Simulation summary

A (110) slab of filled skutterudite UFe4P12 (outermost layer P, subsurface 2 P) was studied in r²SCAN, where its work function equals 4.76 eV.